DFT results

Task: estimate the transition-state theory on HSE06-D3(BJ)//r²SCAN+rVV10 result for the etch step (*O)SiF3 + HCl(g) + H2O(g) → *OH + H2O(g) + SiClF3(g) (HCl breaking the last Si-O back bond, with H2O as the proton's relay; once the site has reacted with 1 HF) on α-quartz SiO2(0001) with 9.7 geminal silanols per nm² (1.44 nm² cell) (remark: r2SCAN+rVV10 missed its lab check on barriers; a proton is already shared or passed in the adsorbed state; the products lie above the transition state).
Answer: log10(k/s⁻¹) for barrier crossing from the adsorbed state at 25 °C -13.4

Task: estimate the transition-state theory on rev-vdW-DF2//r²SCAN+rVV10 result for the reaction N2H4 → NHNH2* + H* (dissociative adsorption) on Ta(110) clean surface (1.23 nm² surface cell) (remark: r2SCAN+rVV10 missed its lab check on barriers).
Answer: log10(k/s⁻¹) from the adsorbed state at 100 °C 10.2, log10(k/s⁻¹) from the adsorbed state at 200 °C 10.6, log10(k/s⁻¹) from the adsorbed state at 300 °C 10.9 and log10(k/s⁻¹) from the adsorbed state at 400 °C 11.1

Q: What does transition-state theory on RPBE//r²SCAN+rVV10 give for the etch step (*Ge)2SiCl2 → the surface without it + SiCl2(g) (SiCl2 leaving; once the site has reacted with 1 HCl) on (2×1)-reconstructed Si0.5Ge0.5(100) surface with each dimer atom terminated by one chlorine atom (at the Si that starts bonded to Cl at 2.05, Cl at 2.07, Ge at 2.40 and Ge at 2.41 Å, whose 2.41 Å bond breaks, whose 2.40 Å bond breaks, 1.22 nm² cell) (remark: r2SCAN+rVV10 missed its lab check on barriers; includes the strain of a crowded layer; one random arrangement of the alloy; the products lie above the transition state; the saddle may be that of another motion; this method's largest rise lies between other states)?
A: The log (base 10) of the elementary rate constant for barrier crossing, in 1/s, at a temperature of 25 °C is -1.8, the log (base 10) of the elementary rate constant for barrier crossing, in 1/s, at a temperature of 250 °C is 4.9 and the log (base 10) of the elementary rate constant for barrier crossing, in 1/s, at a temperature of 600 °C is 8.6.

Q: What does transition-state theory on r²SCAN+rVV10 give for the reaction PH3(g) → PH2* + H* (dissociative adsorption; PH2 goes to the In atom and H to the As atom) at two bonded surface atoms (bare In and bare As) on adsorbate-free GaAs(110) (1.35 nm² surface cell) (remark: this method missed its lab check on barriers; the adsorbed state is at another site)?
A: The log10(k/s⁻¹) from the adsorbed state at 400 °C is 1.8, the log10(k/s⁻¹) from the adsorbed state at 550 °C is 3.8 and the log10(k/s⁻¹) from the adsorbed state at 700 °C is 5.1.

Task: estimate the transition-state theory on RPBE//r²SCAN+rVV10 result for the reaction C2H5* + H* → C2H6(g) (recombinative desorption) at two bonded surface atoms (Ga-C2H5 and Sb-H) on otherwise unpassivated GaSb(110) surface (1.58 nm² surface cell) (remark: r2SCAN+rVV10 missed its lab check on barriers).
Answer: log10 of k in 1/s for the activated step at a temperature of 400 °C 3.7, log10 of k in 1/s for the activated step at a temperature of 550 °C 5.4 and log10 of k in 1/s for the activated step at a temperature of 700 °C 6.5

Q: What does transition-state theory on RPBE//r²SCAN+rVV10 give for the reaction NMe2* + H* → HNMe2 (ligand's removal by adsorbed hydrogen; following HNMe2 → NMe2* + H*) on Pt(111) clean surface (1.07 nm² surface cell) (remark: not checked against measurements; its electronic state is in doubt)?
A: The log10 of k in 1/s for the activated step at a temperature of 100 °C is 9.0, the log10 of k in 1/s for the activated step at a temperature of 200 °C is 10.0, the log10 of k in 1/s for the activated step at a temperature of 300 °C is 10.7 and the log10 of k in 1/s for the activated step at a temperature of 400 °C is 11.1.

Task: estimate the transition-state theory on HSE06-D3(BJ)//r²SCAN+rVV10 result for the reaction AlMe3 → AlMe2* + Me* (dissociative adsorption) on GaAs(110) clean surface (1.35 nm² surface cell) (remark: r2SCAN+rVV10 missed its lab check on barriers).
Answer: log10(k/s⁻¹) from the adsorbed state at 100 °C 9.4, log10(k/s⁻¹) from the adsorbed state at 200 °C 10.1, log10(k/s⁻¹) from the adsorbed state at 300 °C 10.6 and log10(k/s⁻¹) from the adsorbed state at 400 °C 10.9

Q: What does transition-state theory on HSE06-D3(BJ)//r²SCAN+rVV10 give for the reaction CH3* + H* → CH2* + H2(g) (elimination from an adsorbed fragment; the group's H leaves with the other site's H) at the two atoms of one dimer (Si-CH3 and Si-H) on 3C-SiC(001)-2×1 with the rest of the surface covered by H (1.52 nm² surface cell) (remark: not checked against measurements; a spin crossing wasn't calculated)?
A: The log10 of k in 1/s for the activated step at a temperature of 1100 °C is 1.4, the log10 of k in 1/s for the activated step at a temperature of 1350 °C is 3.4 and the log10 of k in 1/s for the activated step at a temperature of 1600 °C is 5.0.